At the r2SCAN level, Cu2ScGaO4 [P-3m1] shows an electron density of states mass of 0.51 m_e, an effective density of conduction states at 300 K of 9e+18 per cm³, a distance to the next conduction band of 2.00 eV, a hole mass of 2.5 m_e, a hole density of states mass of 15 m_e and an effective density of valence states at 300 K of 1.4e+21 per cm³. According to r2SCAN, K3 O5 Rb1 Sb2 [Cm] has an electron density of states mass of 3.9 m_e, an effective density of conduction states at 300 K of 2e+20 per cm³, a distance to the next conduction band of 0.18 eV, a hole mass of 5.2 m_e, a hole density of states mass of 5.1 m_e and an effective density of valence states at 300 K of 2.8e+20 per cm³. According to r2SCAN, Bi3 Li2 Na1 S6 [C2/m] has an electron density of states mass of 0.55 m_e, an effective density of conduction states at 300 K of 1e+19 per cm³, a distance to the next conduction band of 0.49 eV, a hole mass of 1.4 m_e, a hole density of states mass of 3.1 m_e and an effective density of valence states at 300 K of 1.3e+20 per cm³. At the r2SCAN+rVV10 level, Br12 Rh1 Tb7 [R3̄] shows an electron density of states mass of 6.2 m_e, an effective density of conduction states at 300 K of 3.9e+20 per cm³, a distance to the next conduction band of 0.15 eV, a hole mass of 1.7 m_e, a hole density of states mass of 5.4 m_e and an effective density of valence states at 300 K of 3.1e+20 per cm³. At the r2SCAN+U+rVV10 level, Al2 Fe1 I8 [C2/m] shows an electron density of states mass of 9.8 m_e, an effective density of conduction states at 300 K of 7.7e+20 per cm³, a distance to the next conduction band of its spin of 0.20 eV, a hole mass of 3.0 m_e, a hole density of states mass of 4.9 m_e and an effective density of valence states at 300 K of 2.7e+20 per cm³. According to r2SCAN, BaEu2V2O8 [R-3m] has an electron density of states mass of 3.1 m_e, an effective density of conduction states at 300 K of 1.4e+20 per cm³, a distance to the next conduction band of its spin of 0.22 eV, a distance to the conduction bottom of the other spin of 0.23 eV, a hole density of states mass of 42 m_e and an effective density of valence states at 300 K of 6.8e+21 per cm³. At the r2SCAN level, As1 O7 Sc3 [C222₁] shows an electron density of states mass of 1.8 m_e, an effective density of conduction states at 300 K of 5.9e+19 per cm³, a distance to the next conduction band of 0.44 eV, a hole mass of 1.5 m_e, a hole density of states mass of 1.6 m_e and an effective density of valence states at 300 K of 5e+19 per cm³. According to r2SCAN+U+rVV10, Br8 K2 Mn3 [C2/m] has an electron density of states mass of 0.77 m_e, an effective density of conduction states at 300 K of 1.7e+19 per cm³, a distance to the next conduction band of its spin of 0.18 eV, a hole mass of 14 m_e, a hole density of states mass of 8.3 m_e and an effective density of valence states at 300 K of 6e+20 per cm³. According to r2SCAN+U, Cl6 Cs1 K1 U1 [P3̄1c] has an electron density of states mass of 20 m_e, an effective density of conduction states at 300 K of 2.3e+21 per cm³, a distance to the next conduction band of its spin of 0.00 eV, a distance to the conduction bottom of the other spin of 0.90 eV, a hole density of states mass of 17 m_e and an effective density of valence states at 300 K of 1.7e+21 per cm³. According to r2SCAN+rVV10, Cl6 K2 Pb1 Sn1 [R3] has an electron density of states mass of 4.8 m_e, an effective density of conduction states at 300 K of 2.6e+20 per cm³, a distance to the next conduction band of 0.00 eV, a hole mass of 0.90 m_e, a hole density of states mass of 0.86 m_e and an effective density of valence states at 300 K of 2e+19 per cm³. At the r2SCAN+U level, Mg8 Mn3 O11 [R3̄m] shows an electron density of states mass of 0.42 m_e, an effective density of conduction states at 300 K of 6.9e+18 per cm³, a distance to the next conduction band of its spin of 0.16 eV, a hole mass of 8.9 m_e, a hole density of states mass of 15 m_e and an effective density of valence states at 300 K of 1.4e+21 per cm³. According to r2SCAN, Ba1 O4 W1 [Cmcm] has an electron density of states mass of 0.74 m_e, an effective density of conduction states at 300 K of 1.6e+19 per cm³, a distance to the next conduction band of 0.27 eV, a hole mass of 3.4 m_e, a hole density of states mass of 5.7 m_e and an effective density of valence states at 300 K of 3.4e+20 per cm³. At the r2SCAN+U level, Ni1 O22 Sr2 V11 [Pm] shows an electron density of states mass of 6.1 m_e, an effective density of conduction states at 300 K of 3.8e+20 per cm³, a distance to the next conduction band of its spin of 0.01 eV, a distance to the conduction bottom of the other spin of 0.65 eV, a hole mass of 5.4 m_e and a hole density of states mass of 6.0 m_e. At the r2SCAN+rVV10 level, CsPuH2Br8 [P-1] shows an electron density of states mass of 22 m_e, an effective density of conduction states at 300 K of 2.7e+21 per cm³, a distance to the next conduction band of its spin of 0.10 eV, a hole mass of 6.3 m_e, a hole density of states mass of 7.8 m_e and an effective density of valence states at 300 K of 5.5e+20 per cm³. According to r2SCAN+rVV10, Ba4 O3 [P4̄3m] has an electron density of states mass of 2.2 m_e, an effective density of conduction states at 300 K of 8e+19 per cm³, a distance to the next conduction band of 0.62 eV, a hole mass of 0.54 m_e, a hole density of states mass of 1.5 m_e and an effective density of valence states at 300 K of 4.4e+19 per cm³. At the r2SCAN+rVV10 level, Ba2 Ca1 Se4 Sn1 [P2/m] shows an electron density of states mass of 0.75 m_e, an effective density of conduction states at 300 K of 1.6e+19 per cm³, a distance to the next conduction band of 0.00 eV, a hole mass of 0.69 m_e, a hole density of states mass of 1.0 m_e and an effective density of valence states at 300 K of 2.7e+19 per cm³.